First-principles data

TiO2(001) (anatase, hydroxylated, terminal OH at 4.7 nm⁻²), O atom (in C2H7O3Ti; bonded to H and Ti; accepting an H bond from O, donating an H bond to O) of the adsorbed product of the step O-Ti(OMe)3* + H2O → O-Ti(OH)(OMe)2* + MeOH (earlier: Ti(OMe)4 monomer binds at O-H and loses OMe as MeOH), at a coverage of 0.78/nm²
functional: PBEsol ΔSCF on r2SCAN+rVV10 geometries
remark: its lab check passed, but had no case like this; the real surface's full reconstruction is left out; the product may have lower forms
EB(O 1s) (adsorbate-free surface E_vac = 0, calibrated to one experimental line): 536.70 eV
O 1s chemical shift referenced to the substrate's own O 1s line: 1.01 eV

SiO2(101) (α-cristobalite, single SiOH: 4.9 nm⁻²), surface O atom (bonded to Si, and to V of the adsorbate; 0.4 Å below the adsorbate-free surface's top heavy atom) beside the adsorbed product of the step O-VO(OiPr)2* + H2O → O-VO(OH)(OiPr)* + iPrOH (earlier: VO(OiPr)3 binds at O-H and loses OiPr as iPrOH), at a coverage of 0.61/nm²
functional: HSE06 ΔSCF on r2SCAN+rVV10 geometries
remark: its lab check passed, but had no case like this; the product may have lower forms
EB(O 1s) (adsorbate-free surface E_vac = 0, calibrated to one experimental line): 537.23 eV
O 1s chemical shift referenced to the substrate's own O 1s line: -0.72 eV